First-principles data

Formula & Theory & Remark & per-path rate constant for hopping along the foot of the step at 25 °C [s⁻¹] & per-path rate constant for hopping along the foot of the step at 100 °C [s⁻¹] & per-path rate constant for hopping along the foot of the step at 250 °C [s⁻¹] & per-path rate constant for hopping along the foot of the step at 400 °C [s⁻¹] \\
\hline
single Mo adatom at a close-packed step on the Cu(100) surface & transition-state theory on PBEsol with r2SCAN+rVV10's prefactor & the same calculation in r2SCAN+rVV10 missed its lab check on barriers; the adatom is metastable, as it's lower once it enters or rearranges the surface & 2e+06 & 3.3e+07 & 8.2e+08 & 4.9e+09 \\
single Rh adatom at a B-type step on Rh(111) with Ge in every other edge site & transition-state theory on PBEsol & the same calculation in r2SCAN+rVV10 missed its lab check on barriers; the adatom is metastable, as it's lower once it enters or rearranges the surface; the added element's arrangement is assumed & 0.29 & 110 & 98000 & 4.2e+06 \\
a single Ir adatom at an A step (with a square microfacet), with Ni in every second site of its edge, of Ir(111) & transition-state theory on r2SCAN+rVV10 with PBEsol's prefactor & this method missed its lab check on barriers; the adatom is metastable, as it's lower once it enters or rearranges the surface; the slab's magnetism may be an artefact; the added element's arrangement is assumed & 7.8e-12 & 4.6e-07 & 0.12 & 130 \\